First-principles data

r²SCAN + T-matrix and Boltzmann transport predicts that Al on C's site in 4H-SiC (space group P63mc) (4H polytype, hexagonal (h) C site, charge +1, 2 unpaired electrons, no free-carrier scattering, 1e20 defects/cm³) (remark: this method missed its lab check on dopants that give free carriers; the defect's scattering is probably a little low; leaves out scattering by the defect's spin or reorientation) has an avg. phonon-defect scattering rate (ΔIFC only, f = 2 THz) of 0.86 ns⁻¹, an avg. phonon-defect scattering rate (ΔIFC only, f = 3 THz) of 5.1 ns⁻¹, an avg. phonon-defect scattering rate (ΔIFC only, f = 4 THz) of 22 ns⁻¹, an avg. phonon-defect scattering rate (ΔIFC only, f = 6 THz) of 350 ns⁻¹, an avg. phonon-defect scattering rate (ΔIFC only, f = 8 THz) of 230 ns⁻¹ and an avg. phonon-defect scattering rate (ΔIFC only, f = 12 THz) of 130 ns⁻¹. r²SCAN + T-matrix and Boltzmann transport predicts that O on N's site in BN (space group F-43m) (charge +1, no free-carrier scattering, 1e20 defects/cm³) (remark: this method missed its lab check on dopants that give free carriers; the defect's scattering is probably a little low) has an avg. phonon-defect scattering rate (ΔIFC only, f = 3 THz) of 0.018 ns⁻¹, an avg. phonon-defect scattering rate (ΔIFC only, f = 4 THz) of 0.060 ns⁻¹, an avg. phonon-defect scattering rate (ΔIFC only, f = 6 THz) of 0.35 ns⁻¹, an avg. phonon-defect scattering rate (ΔIFC only, f = 8 THz) of 1.3 ns⁻¹, an avg. phonon-defect scattering rate (ΔIFC only, f = 12 THz) of 11 ns⁻¹ and an avg. phonon-defect scattering rate (ΔIFC only, f = 16 THz) of 60 ns⁻¹. HSE06 (partly with r²SCAN force constants) + T-matrix and Boltzmann transport gives a tantalum atom occupying a zinc lattice site in rhombohedral ZnInGaO₄ (space group R3m, No. 160) (ordered host, 1×10²⁰ defects per cm³ in charge state +3, excluding free-carrier scattering) (remark: the same calculation in r2SCAN missed its lab check on dopants that give free carriers; the defect's scattering is probably a little low; the real, disordered material conducts heat much less well) an avg. phonon-defect scattering rate (ΔIFC only, f = 0.5 THz) of 0.096 ns⁻¹, an avg. phonon-defect scattering rate (ΔIFC only, f = 1 THz) of 1.8 ns⁻¹, an avg. phonon-defect scattering rate (ΔIFC only, f = 1.5 THz) of 16 ns⁻¹, an avg. phonon-defect scattering rate (ΔIFC only, f = 2 THz) of 210 ns⁻¹, an avg. phonon-defect scattering rate (ΔIFC only, f = 3 THz) of 78 ns⁻¹ and an avg. phonon-defect scattering rate (ΔIFC only, f = 4 THz) of 84 ns⁻¹. PBEsol (partly with r²SCAN force constants) + T-matrix and Boltzmann transport gives a substitutional boron atom in cubic diamond (C) (charge-neutral paramagnetic centers with 1 unpaired electron, N_def = 1×10^20 cm^-3) (remark: the same calculation in r2SCAN missed its lab check; leaves out scattering by the defect's spin or reorientation; the change in the bonds probably reaches beyond the atoms calculated; rough, as its electronic state depends on the k-points; the force constants are rough; sensitive to a small gap between the defect's levels) an avg. phonon-defect scattering rate (ΔIFC only, f = 4 THz) of 0.23 ns⁻¹, an avg. phonon-defect scattering rate (ΔIFC only, f = 6 THz) of 1.0 ns⁻¹, an avg. phonon-defect scattering rate (ΔIFC only, f = 8 THz) of 3.0 ns⁻¹, an avg. phonon-defect scattering rate (ΔIFC only, f = 12 THz) of 15 ns⁻¹, an avg. phonon-defect scattering rate (ΔIFC only, f = 16 THz) of 76 ns⁻¹ and an avg. phonon-defect scattering rate (ΔIFC only, f = 24 THz) of 48 ns⁻¹.